DFT results

- interstitial H in amorphous InGaZnO4 of low density (4.75 g/cm³), 168-atom sample no. 2: HSE06 hybrid DFT (remark: a learned potential made the glass; not checked against measurements; the RPA puts such levels lower in energy) conduction band minimum minus the (+1/-1) transition level from the lowest formation energy over sites in each charge state (only the hydride included for -1) -0.67 eV, energy separation EC − ET for the +1/-1 transition between the lowest-energy sites of the two charge states -0.18 eV